Calculated properties

compound, space group, functional, result
ZnBe2Te3, "Cc, No. 9", "r2SCAN+rVV10 with the gap of HSE06, with independent particles", film's extinction coefficient k at 365 nm 0.02; film's refractive index n at 365 nm 3.34
Sr4Nb3O10, I4/mmm, r2SCAN+rVV10, width of the clear window above the lowest plasmon 2.76 eV; width of the hyperbolic range of photon energy 0.17 eV; chroma C* 62; lightness L* 37; redness a* 58; yellowness b* 24